ZrNbSiGe [No. 47], (100) in-plane biaxial strain of +1%, no out-of-plane cell relaxation / optB88-vdW / calculated band gap 0.00 eV
SrF2 [P4/nmm] / r2SCAN / calculated band gap 7.41 eV
O1-NiO2 [P-3m1], +2.25% shear strain between [11-20] and [1-100] / HSE06+D3 (remark: doubtful: the k-points may have missed a band edge, or a crossing of bands) / calculated band gap 2.60 eV
MgHgZn₂Te₄ (magnesium mercury zinc telluride) [No. 38], (010)-plane biaxial strain: -1% / HSE06 / calculated band gap 1.37 eV
MnAu8Cu2 [C2/m], -0.75% biaxial strain in the (100) plane / r2SCAN / calculated band gap 0.00 eV
intermetallic Cs₂AuBi [No. 63], (100)-plane biaxial strain: +3% / M11 / calculated band gap 4.79 eV
K₂AuCuSe₂ (potassium gold copper selenide) [No. 12], using the Rb₂AuCuSe₂ cell parameters / HSE06 / calculated band gap 2.29 eV
SnSi₅C₆ [No. 146], uniaxial [0001] strain of -3%, laterally clamped / HSE06@PBE / calculated band gap 3.34 eV